| formula | system | theory | remark | result |
|---|---|---|---|---|
| transition state for the gas-phase ligand-exchange reaction SiF4 + Al(CH3)2Cl → SiClF3 + Al(CH3)2F | singlet path, step 2 of 2 | ωB97X-D3(BJ) | - | r(Al–F) for the bond made in the reaction 1.71 angstrom; Al-F Mayer bond order (bond formed by the reaction) 0.85 |
| clean (0001) surface of ruthenium | surface Ru atom (bonded to 9 Ru, and to N and Ti of the adsorbate; 0.1 Å above the adsorbate-free surface's top heavy atom; one of 2 alike) beside the adsorbed product of the step Ti(NMe2)4 → Ti(NMe2)3* + NMe2*, coverage 0.99 per nm² | r2SCAN ΔSCF on r2SCAN+rVV10 geometries | its lab check passed, but had no case like this; the product may have lower forms | Ru 3d5/2 core-level binding energy (CLBE, Fermi-level reference, aligned to one measured peak) 279.83 eV; Ru 3d5/2 CLS relative to the substrate component -0.17 eV; initial-state contribution to the Ru 3d5/2 core-level shift relative to the substrate peak -0.19 eV; final-state component of the Ru 3d5/2 CLS (referenced to the substrate line) 0.02 eV |
| Hf_W–H_ad complex in free-standing monolayer 2H-WSe2 | - | r2SCAN+rVV10 | the same atoms are lower as another defect; a lower bound, as the guest's own compounds aren't counted; not checked against measurements | neutral defect formation energy under W-rich conditions, with Hf referenced to hcp Hf and H to H2 gas -0.50 eV; neutral defect formation energy under Se-rich conditions, with Hf referenced to hcp Hf and H to H2 gas -2.12 eV |
| Zn-doped polar orthorhombic ZrO2 (Pca2₁) with Zn on 9.38% of cation sites and charge-compensating vacancies on 4.69% of O sites | stress-free, one quasi-random Zr29Zn3O61 cell | DFT-r2SCAN | - | average low-frequency dielectric constant at constant strain 25.0; κ along the long axis a (static, fixed strain) 22.2; b-axis static k value at fixed strain 25.5; ε33^S (static, polar axis c) 27.4 |
| amorphous InGaZnO4 surface with an OH density of 6.9 nm⁻² | etch step *In + *OH + HI(g) → *In-I + H2O(g) (HI turning OH into H2O, with its I going to In), 1.16 nm² cell | RPBE//r2SCAN+rVV10 | not checked against measurements; a better way to the gas may need less; one patch of a glass that a learned potential made; the surface is metastable, as it has a lower form | desorption energy of the volatile product 0.14 eV |
| asymmetric 41.0° grain boundary (1 -11 7)/(3 -3 1) (Σ57) in fcc Rh | - | DFT-r2SCAN | not checked against measurements | interfacial energy of the grain boundary 1.56 J/m2 |
| reaction SiF(NHSiH3)3 + H2O → SiH3(NH2) + SiF(OH)(NHSiH3)2 in aqueous solution | undissociated molecules at 1 mol/L in pure water, no explicit solvent | ωB97M-V/C-PCM//B3LYP-D4 | checked against only a few measurements | Gibbs free energy change for the reaction at 25 °C -39.2 kJ/mol |
| reactant complex of the gas-phase abstraction Ir(acac)(cod) + OH → Ir(cyclo[CH2CH2CHCHCH2CHCHCH])(acac) + H2O | doublet; acac: acetylacetonate, cod: 1,5-cyclooctadiene | ωB97M-V//ωB97X-D3(BJ) | not checked against measurements | enthalpy minus the summed enthalpies of the isolated reactants, all at 298 K -140.8 kJ/mol |
| e + RhCl(OH) → OH + RhCl+ + 2e (dissociative ionization, gas phase) | - | B2GP-PLYP-D3(BJ)//ωB97X-D3(BJ) | not checked against measurements | thermodynamic threshold (T = 0 K) 11.99 eV |
| gaseous PtOBr⁻ | triplet, anion of: bromooxoplatinum | ωB97M-V//ωB97X-D3(BJ) | the singlet is spin-contaminated, so the true gap is probably about twice this | S–T gap E_singlet − E_triplet (without ZPVE) 0.35 eV |
| polar o-phase (Pca21) HfO2 (001) film with 6 layers of metal ions and vacuum on both sides | polar axis c, with 1 H2O taken up on each face per 26 Å² cell, faces named by its polarization as cut | HSE06 on r2SCAN+rVV10 geometries | not checked against measurements; the film left that phase as it relaxed, and what it became depends on the search; sensitive to the arrangement of H | vacuum level offset ΔE_vac (positive polar face minus negative polar face) 0.00 eV |
| initially clean Ir(111) after adsorption of 7.9 Cl atoms per nm² | removal of one surface atom as IrCl(g), 0.76 nm² cell | r2SCAN+rVV10 | not checked against measurements; an upper bound | lowest removal energy found among the sites, with any ligands supplied by the surface 7.35 eV |
| wurtzite ZnO with Mg on 66.7% of the cation sites | (0001) film at -1% biaxial strain, one quasi-random Mg32Zn16O48 cell, uniform polarization reversal through the layered hexagonal structure | DFT (LDA) | the same calculation in r2SCAN+rVV10 missed its lab check; real films switch at far lower fields | Ec,int from the path's maximum slope, forward direction 26.1 MV/cm; intrinsic coercive field from max. dE/dP along the path, backward switching 26.1 MV/cm |
| bare tungsten(110) | reaction [C2H5O]* + Ru(tmm)(CO)3 → [C2H5O]Ru(tmm)(CO)2* + CO (Ru(tmm)(CO)3 = tricarbonyl(trimethylenemethane)ruthenium) at a full inhibitor layer of ethanol (bound by EtOH → C2H5O* + ½ H2; 6.7 per nm²), less one molecule per cell,, 1.48 nm² cell | optB88-vdW//r2SCAN+rVV10 | not checked against measurements; from a constrained structure, not a true saddle; the reference layer relaxed to a lower form | transition-state level, with the zero of energy at the separated reactants 4.03 eV; activation energy Ea referenced to the adsorbed state 4.43 eV |
| the reaction CH2* → CH* + H* on Al/Co-terminated CoAl(110) | - | harmonic transition-state theory on RPBE//rev-vdW-DF2 | - | log10 of the forward rate coefficient in s⁻¹ at 200 °C 12.8; log10 of the forward rate coefficient in s⁻¹ at 300 °C 12.8; log10 of the forward rate coefficient in s⁻¹ at 400 °C 12.9; log₁₀(k_−1/s⁻¹), reverse step, per site with θ = 1 for each reacting adsorbate, T = 300 °C 7.1 |
| Al-doped polar orthorhombic HfO2 (Pca2₁) with Al on 18.8% of cation sites and charge-compensating vacancies on 4.69% of O sites | stress-free, one quasi-random Hf26Al6O61 cell, uniform polarization reversal with oxygen crossing the cation planes, through Pbcm | HSE06 on r2SCAN+rVV10 geometries | the polar phase is strongly distorted | calculated energy gap (at the transition state) 4.72 eV |